First-principles data

- ScCu₂InO₄ (P-3m1): r²SCAN energy of formation -1.96 eV/atom